Compound, Symmetry, Case, Theory, Result
GeSi2N4, Pm, "-2.4% biaxial strain in (100), no Poisson relaxation", GGA-PBE, computed bandgap 3.87 eV
Co5Cu3, P-6m2, -, GGA-PBE, formation enthalpy 0.04 eV/atom